First-principles data

r2SCAN meta-GGA run on CaMg3Rh in P2_1/m finished: volume = 22.8 Å3/atom